Computed values

[r2SCAN with spin-orbit coupling, by independent particles and with the shift to HSE06's gap] monoclinic KNaSb2S4 in C2, gap: HSE06, wavelength: 589, thickness: 500 (remark: rough): absorption coefficient at 589 nm with spin-orbit coupling = 0.57 per μm